K2Cu3P4O12F4 [P21/c] | r²SCAN | electron DOS effective mass 8.4 mₑ | electron effective density of states (Nc) at 300 K 6.2e+20 per cm³ | gap to the next-higher conduction band in the same spin channel 0.00 eV | energy offset to the CBM of the other spin channel 0.09 eV | mh 5.5 mₑ | mh* (DOS) 7.9 mₑ
yttrium vanadium germanide YVGe₃ [P6₃/mmc] | r²SCAN | elastic tensor component C11 180 GPa | elastic tensor component C12 86.3 GPa | elastic tensor component C13 50.4 GPa | elastic tensor component C33 152 GPa | elastic tensor component C44 64.4 GPa